Computed values

Q: What does r²SCAN give for trigonal Re2SrBa3O9 (01-12) (P-3m1)?
A: The surface energy per unit area is 0.69 J/m².